[GGA-PBEsol] hexagonal YH₂Cl (112̄0) in P6/mmm, hexagonal, 11.4 Å thick layer: electron affinity = 3.65 eV
[GGA-PBEsol] tetragonal TaPt (1 1 0) in P4/nmm, tetragonal, 14.2 Å thick layer: work function = 4.85 eV
[rMS-RPBEl] tetragonal Fe₈Si (1 1 0) in I4/mmm, tetragonal, 10.3 Å thick layer: net moment = 2.20 μB/atom
[GGA-PBEsol] monoclinic ordered AgInSe₁.₅S₀.₅ in Pc, monoclinic: volume = 26.4 Å³/atom
[optPBE-vdW] tetragonal RuIr₆Ni in P4/mmm, tetragonal, neutral ruthenium on the nickel site (Ru_Ni), relative to the pure elements, supercell of 32 atoms (remark: doubtful: it includes the strain energy of another functional's geometry): defect formation energy = -0.11 eV
[LDA] tetragonal ScCoBN in P4/nmm, tetragonal, neutral cobalt on the scandium site (Co_Sc), supercell size: 32 atoms (remark: doubtful): net spin moment of the cell = 2.233 μB
[HSE] tetragonal SrInBi₂ in P4/mmm, tetragonal, neutral interstitial oxygen (Oᵢ), relative to the pure elements, supercell of 32 atoms (remark: doubtful: it includes the strain energy of another functional's geometry): defect formation energy = -1.80 eV
[GGA-PBEsol] hexagonal TaFeGe in P6₃mc, hexagonal: density of states within about 0.2 eV of the Fermi level = 0.695 states/eV per atom, spin polarisation near the Fermi level = -63.74 %, shear modulus (Hill average) = 87.05 GPa, Young's modulus (Hill average) = 227.9 GPa, elastic constant C11 = 347.7 GPa, elastic constant C12 = 163.2 GPa
[HSE] trigonal Ca₂MgS₃ in P3̄m1, trigonal, phosphorus substituting for sulfur (P_S) (next to 6 Ca), substitution level 1/12: computed widest gap near the Fermi level = 2.288 eV, computed gap between filled and empty levels = 0.000 eV, net spin moment of the cell = 1 μB, largest spin moment on one atom = 0.330 μB
[GGA-PBEsol] tetragonal NpFe₂Si₂ in I4/mmm, tetragonal: density of states within about 0.4 eV of the Fermi level = 1.742 states/eV per atom, spin polarisation near the Fermi level = 63.47 %, largest spin moment on one atom = 3.066 μB
[GGA-PBEsol] Zr6CO2 in P-31m: volume = 15.8 Å³/atom
[r2SCAN+rVV10] orthorhombic ordered Co₂VSi₁.₅Ge₀.₅ in Amm2, orthorhombic: net moment = 0.53 μB/atom
[BEEF-vdW] rhombohedral rubidium chloride in R3m, rhombohedral, cesium substituting for rubidium (Cs_Rb) (site 1 of 2), substitution level 1/14 (remark: doubtful: it includes the strain energy of another functional's geometry): substitution energy = 0.01 eV
[GGA-PBEsol] hexagonal SrAg₃Al₂ in P6/mmm, hexagonal: elastic constant C33 = 135.5 GPa, elastic constant C44 = 40.84 GPa, Poisson's ratio (Hill average) = 0.324
[SevenNet-0 (machine-learned potential)] cubic TiNiZnIn in F4̄3m, cubic, neutral titanium on the nickel site (Ti_Ni), relative to the pure elements, supercell of 32 atoms: defect formation energy = 0.52 eV
[HSE] Sc4RhGa3 in P4/mmm, (110) surface, 9.3 Å film: computed band gap = 0.00 eV
[GGA-PBEsol] trigonal Fr₂NbF₆ in P3̄m1, trigonal: lattice constant a = 6.404 Å, lattice constant c = 5.078 Å
[GGA-PBEsol] Fe₄Al₃, film, in (001) orientation,, ≈10-Å-thick layer, film plane {100} in the underlying cubic frame, outermost Al exchanged for Si: work function = 4.47 eV
[HISS] hexagonal Ti₆CuTe₂ (101̄0) in P6̄2m, hexagonal, 12.2 Å thick layer: work function = 3.78 eV
[GGA-PBEsol] rhombohedral AuCu₂Sn₄ (101̄1) in R3̄m, rhombohedral, 11.2 Å thick layer: surface energy = 0.71 J/m2
[r²SCAN] hexagonal Cr₄GeC₂P in P6̄m2, hexagonal, selenium substituting for phosphorus (Se_P), substitution level 1/4: substitution energy = 0.42 eV
[PET-OMat-S+D3(BJ) (machine-learned potential)] orthorhombic InAl₂PSb₂ in Imm2, orthorhombic: volume = 27.6 Å³/atom
[GGA-PBEsol] trigonal ordered W₀.₅Mo₀.₅Ru₃ (0001) in P3̄m1, trigonal, 8.6 Å thick layer: work function = 4.87 eV
[BEEF-vdW] tetragonal Mg₄SnSb (1 0 1) in P4/mmm, tetragonal, 15.7 Å thick layer: work function = 3.11 eV